First-principles data

According to HSE06 ΔSCF, an added F atom (bonded to 1 Ga at 1.93 Å and 1 Zn at 2.11 Å with an angle of 117°; 2.6 Å into the amorphous InGaZnO4 from the interface) at Sn on Ga's site with added F (charge 0; 2.8 Å into the amorphous InGaZnO4 from the interface) in a stack of amorphous Al2O3 on amorphous InGaZnO4 (remark: atoms' shifts narrowly missed their lab check; one small model of the interface; includes a wider rearrangement of the stack) has a F 1s photoelectron binding energy Eb (from the a-InGaZnO4 valence-band top, scale anchored to one experimental line) of 681.41 eV. At the RPBE level, an ordered alloy with Si on 1 of 8 P sites in InP in F-43m (neutral In8P7Si cell of symmetry F-43m, in shear on (111) along [11-2], other stresses relaxed) shows a shear stress based on instantaneous area at a shear strain γ of 21% of 3.08 GPa, a shear stress based on instantaneous area at a shear strain γ of 24.5% of 3.40 GPa, a shear stress based on instantaneous area at a shear strain γ of 28% of 3.66 GPa, a shear stress based on instantaneous area at a shear strain γ of 31.5% of 3.86 GPa, a shear stress based on instantaneous area at a shear strain γ of 35% of 4.01 GPa and a shear stress based on instantaneous area at a shear strain γ of 38.5% of 4.06 GPa. At the HSE06 ΔSCF on r2SCAN+rVV10 geometries level, an N atom (in NH2; bonded to 2 H, and to 2 In of the surface) of the adsorbed product of the step OH* + NH3 → NH2* + H2O on hydroxyl-terminated bixbyite In2O3(111) with 3.4 bridging OH groups per square nanometer (adsorption density 0.56 nm⁻²) (remark: not checked against measurements; the product may have lower forms) shows a ΔBE(N 1s) vs. gas-phase NH3 (reference N bonded to 3 H) of -3.16 eV. At the LAK on r2SCAN geometries level, a Ga atom (bonded to 4 O; to 5 O without the defect; 2.95 Å from the defect) at an O vacancy holding one H (charge +1; as H on metal; the missing O was bonded to 1 In, 2 Ga and 1 Zn; nearest metals Ga at 1.8 Å, Zn at 1.8 Å, In at 2.2 Å, Ga at 2.9 Å and In at 3.7 Å) in amorphous phase of In-Ga-Zn-O with 2:1:1 cation stoichiometry (remark: such values missed their lab check; a learned potential made the glass) shows a ⁷¹Ga quadrupolar coupling constant C_Q of 19.9 MHz. According to r2SCAN+rVV10, the band of the rock of BH3 bonded to Si (2 modes per cell) at the reacting site after the step B2H6(g) → BH3* + BH3(g) (at two neighbouring top atoms (bare Si and bare Si)) on H-terminated Si(111) (apart from the reaction site) (1.2 nm² surface cell) (remark: the product may have lower forms) has a lower end of the band's harmonic frequency range of 582 cm^-1 and a harmonic wave number of the uppermost mode in the band of 601 cm^-1. At the r2SCAN level, a periodically ordered alloy containing 1 Sc_Ru per 16 Ru lattice sites in Ru in P6_3/mmc, no. 194 (neutral Ru15Sc supercell, space group P-6m2, uniaxial tension along [0001], all other stress components relaxed) (remark: run without spin, though a magnetic state lies lower at the highest stress) shows a ΔV/V0 at 1% tensile strain of 0.5 %, a ΔV/V0 at 2.5% tensile strain of 1.3 %, a ΔV/V0 at 5% tensile strain of 2.8 %, a ΔV/V0 at 7.5% tensile strain of 4.3 %, a ΔV/V0 at 10% tensile strain of 5.8 % and a ΔV/V0 at 12.5% tensile strain of 7.2 %. According to optB88-vdW//rev-vdW-DF2, the reaction Cu(cyclo[CH2CH2CHCHCH2CHCHCH])(hfac)* → Cu(hfac)* + cyclo[CH2CH2CHCHCH2CHCHCH]* on Al/Cu-terminated η2-CuAl(001) (axes b < c < a) (hfac: hexafluoroacetylacetonate) (remark: the same calculation in rev-vdW-DF2 missed its lab check; close to its periodic image, so may depend on the cell's size; no saddle, and the path may rise further) has a barrier along the proposed path, relative to the adsorbed reactant of 0.19 eV. At the RPBE//rev-vdW-DF2 level, the reaction Mo((CH3)3CN)2(N(CH3)2)2* → Mo(CH3C(CH2)(CH3)N)((CH3)3CN)(N(CH3)2)2* + H* on Si-terminated Mo3Si(110) (remark: the reactant is unbound in this method, so this means little) shows an energy barrier for the surface reaction from the adsorbed initial state of 1.43 eV. At the rev-vdW-DF2 level, the reaction Rh(EtCp)(cod)* → Rh(cod)* + (EtCp)* on Rh(111) precovered with 5.7 CO per nm² (1.57 nm² cell, cod: 1,5-cyclooctadiene) (remark: the saddle is mainly another motion than the bond's breaking) shows a transition-state Rh–C bond length for the bond being broken of 2.28 Å, a magnitude of the imaginary vibrational wavenumber at the saddle point, slab kept rigid of 36 cm^-1, a q_Bader(ads) at the TS of 0.60 e and a zero-point vibrational energy correction to the forward reaction barrier of 0.01 eV. According to r2SCAN-D4/SMD//B3LYP-D4 with 12 explicit outer waters, [Sb(OH)3](aq) + C10H16N2O8 ⇌ [Sb(C10H13N2O8)](aq) + 3 H2O (ligand, in any protonation state: ethylenediaminetetraacetate) (remark: not checked against measurements, and ωB97M-V/SMD's mean absolute error on binding constants is 2.5 log units) has a decimal logarithm of the equilibrium constant K at 25 °C of 5.3. According to r2SCAN, an O atom (neighbours Zn at 2.00 Å (which has 4 O), Zn at 2.02 Å (4 O), Zn at 2.03 Å (4 O), In at 2.17 Å (6 O); 3.62 Å from the defect) at an O vacancy with one H 3.4 Å away (charge -1; as H on metal; the missing O was bonded to 1 Ga and 3 Zn; the metals nearest to the vacant site are Zn at 1.5 Å, Ga at 1.6 Å, Zn at 2.8 Å, Zn at 3.3 Å and Zn at 3.4 Å) in amorphous In-Ga-Zn oxide (In:Ga:Zn = 1:1:2) (remark: not checked against measurements; a learned potential made the glass; metals trap two of the electrons, and in HSE06 such forms are almost never as stable as charge +1; without the cell's charged background, about 0.2 eV higher per unit of positive charge; with the core hole its sign may differ) has an O 1s binding energy shift in the initial-state approximation, relative to the O mean in the pristine film of -0.24 eV and an initial-state chemical shift of the O 1s XPS binding energy from the same atom's defect-free value of -0.66 eV. At the PBEsol level, the band of the symmetric N-H stretch of weakly hydrogen-bonded NH2 bonded to Si (4 modes per cell) at the reacting site before the step N-H* + HfCl4 → N-HfCl3* + HCl on β-Si3N4(0001) with 6.0 NH2/nm² and 6.0 NH/nm² (1.5 nm² surface cell) (remark: not checked against measurements) shows an IR intensity per cell with the field normal to the surface of 9.7 km/mol. At the PBEsol at r2SCAN's lattice level, the point defect N_O in cubic Y2O3 in Ia-3, no. 206 (q = +4, point group C1) shows an average distance between the defect N atom and 2 neighboring O atoms of 1.367 Å. At the HSE06 on r2SCAN geometries level, an O atom (bonded to 2 In, 1 Ga and 1 Zn; 2.93 Å from the defect) at an O vacancy with one H 3.0 Å away (charge -1; as H on metal; the missing O was bonded to 2 In and 1 Zn; the metals nearest to the vacant site are In at 1.4 Å, In at 2.4 Å, Zn at 2.6 Å, Ga at 3.1 Å and In at 3.7 Å) in InGaZnO4 in a low-density amorphous state at 4.75 g/cm³ (remark: such values missed their lab check; a learned potential made the glass; metals trap two of the electrons, and in HSE06 such forms are almost never as stable as charge +1) shows a ¹⁷O C_Q of 3.44 MHz. At the optB88-vdW//rev-vdW-DF2 level, the reaction N2H4* + Cl* → NH2NH* + HCl* on Mo(321) precovered with 7.2 Cl per nm² (supercell area of 1.11 nm²) (remark: the same calculation in rev-vdW-DF2 missed its lab check on clean surfaces' barriers; the barrier may be too high, as the path starts above the reactants' lowest state) shows an activation barrier with respect to the separately adsorbed reactants of 1.79 eV and a reverse Ea relative to isolated adsorbed products of 0.31 eV. At the r2SCAN with half a core hole level, an O atom (of a hydroxyl; neighbours Ga at 1.89 Å (which has 4 O), Zn at 1.96 Å (4 O); H at 0.988 Å; 0.99 Å from the defect) at interstitial H (charge +1; as a hydroxyl; nearest metals Ga at 2.3 Å, Zn at 2.6 Å, Ga at 2.7 Å, Zn at 2.9 Å and Zn at 3.1 Å) in amorphous Ga-Zn oxide (Ga:Zn = 1:5) (1 eV broadening, energy scale calibrated to ZnO's measured peak) (remark: such values missed their lab check; a learned potential made the glass) shows an O K-edge absorption onset at a cross section of 0.25 Mb of 533.99 eV, an intensity-weighted mean energy of the O K-edge absorption (528–548 eV) of 540.29 eV, an O K-edge NEXAFS peak position (1st of 2) of 539.4 eV and an absorption peak position E_peak at the O K edge (peak 2 of 2) of 546.7 eV. At the r2SCAN level, interstitial F next to interstitial O in diamond-cubic Ge in Fd-3m (at the measured lattice, charge +1, Cs symmetry, local vibrational mode: the 4th highest of 4) shows a mode kinetic energy fraction on the defect F of 0.40, a squared amplitude of the normalized mass-weighted eigenvector on a Ge atom 1.99 Å from the defect F of 0.25, a mode KE fraction on one nearby Ge of 0.12, a squared amplitude of the normalized mass-weighted eigenvector on a Ge atom 1.76 Å from the defect O of 0.05 and an angle between ⟨100⟩ and the displacement of the defect F atom of 9 deg. According to r2SCAN+rVV10, the reaction O-Zr(MeCp)2(OMe)* + NH3 → O-Zr(MeCp)2(NH2)* + MeOH (co-reactant's ligand exchange; following O-H* + Zr(MeCp)2Me(OMe) → O-Zr(MeCp)2(OMe)* + CH4; the grafted Zr is bonded to one O of the surface) on α-cristobalite SiO2(101) with 4.9 single silanols per nm² (1.63 nm² cell) (remark: this method missed its lab check on barriers) has an activation energy from the adsorbed state of 0.57 eV, a transition-state energy relative to the separated reactants of 0.05 eV, an Ea,rev from an intermediate of 0.40 eV and an overall barrier height including desorption, max(Ej − Ei) over all states i and later states j of 1.31 eV. At the transition-state theory on ωB97M-V//r2SCAN+rVV10 level, the reaction Ga(C2H5)3(g) → Ga(C2H5)2* + C2H5* (dissociative adsorption; Ga(C2H5)2 goes to the As atom and C2H5 to the In atom) at two bonded surface atoms (bare In and bare As) on adsorbate-free InAs(110) (1.57 nm² supercell) (remark: r2SCAN+rVV10 missed its lab check on barriers; a higher saddle may lie on the way; a lower path may exist) shows a log10 k (s⁻¹) for barrier crossing from the adsorbed state, 400 °C of 8.2, a log10 k (s⁻¹) for barrier crossing from the adsorbed state, 550 °C of 8.9 and a log10 k (s⁻¹) for barrier crossing from the adsorbed state, 700 °C of 9.4. At the r2SCAN level, the N_O–Ca_Al pair in alpha-Al2O3 in R-3c, no. 167 (lowest formation energy configuration for each q) (remark: the supercell may bias an open shell's anisotropy; not checked against measurements) shows a minimum eigenvalue of the elastic dipole tensor P(q = -1), electron chemical potential at the VBM (positive for a defect that expands the host) of 12.9 eV, a middle principal elastic dipole moment at charge -1, Fermi level at VBM (sign convention: positive expands the crystal) of 29.2 eV and a largest principal value of the elastic dipole tensor in charge state -1 with the Fermi level at the VBM (positive for lattice expansion) of 30.3 eV. At the harmonic transition-state theory on rev-vdW-DF2 level, AlH3(ads) → AlH2(ads) + H(ads) on Al/Cu-terminated θ-CuAl2(101) (remark: this method missed its lab check on barriers) shows a log10(kf/s⁻¹) at 200 °C of 11.0, a log10(kf/s⁻¹) at 300 °C of 11.4, a log10(kf/s⁻¹) at 400 °C of 11.6, a common logarithm of the rate constant of the back reaction in s⁻¹ per site, at 300 °C and unit coverages of 9.9 and a log10 of the fraction of gas-phase collisions with the surface that lead to reaction at 300 °C of 0.0. At the HSE06 level, the point defect Mo_i in 3C-SiC in F-43m, no. 216 (minimum-energy geometry along the jump path) (remark: not checked against measurements) shows an isotropic elastic dipole in charge state 0 (positive for lattice expansion) of 26.5 eV. At the r2SCAN+rVV10 level, a surface Cu atom (bonded to 8 Cu, and to O of the adsorbate; 0.1 Å above the adsorbate-free surface's top heavy atom; one of 4 alike) beside adsorbed atomic O on bare Cu(100) slab (adsorption density 0.99 nm⁻²) shows a length of the shortest copper–copper bond of 2.48 Å, a largest bonded Cu–Cu distance of 2.61 Å and a Cu–O bond length to the adsorbate of 1.96 Å. At the rev-vdW-DF2 level, RuCl4/RuAl(110) with mixed Al/Ru termination shows a nearest surface Al distance from adsorbate Ru of 2.32 Å, a nearest surface Ru distance from adsorbate Cl of 2.38 Å and a ruthenium–chlorine bond length in the adsorbate of 2.37 Å.